Computed values

Crystal; Symmetry; Case; Theory; Remark; Result
Hf2N; P-3m1; -; DFT (PBEsol); -; resistivity at 300 K 43 μΩ cm
Ag2In2SeS3; C2; +1.5% equibiaxial strain in (001), other strain components zero; DFT (PBEsol); without LO-TO splitting; top optical phonon 294 cm⁻¹
YAgOSe; P4/nmm; -; revPBE0; -; calculated band gap 2.8 eV
RbSiH2; C2; -; BEEF-vdW; -; calculated smallest direct gap 2.167 eV
Sn2O3; P21/c; cell parameters taken from Pb2O3; ωB97X; -; calculated smallest direct gap 6.877 eV
HfPt2; I4/mmm; -; r2SCAN+D3(BJ)+SOC; -; calculated band gap 0.0 eV
LaAlSe2; Pmn21; -; HSE06 hybrid DFT; -; energy of formation -1.5 eV per atom
wurtzite BeO; P63mc; -1% isotropic strain within the (10-10) plane; rMS-RPBEl; -; "energy relative to the unstrained cell 2.203 meV/atom; mean in-plane stress, positive in tension -4.963 GPa"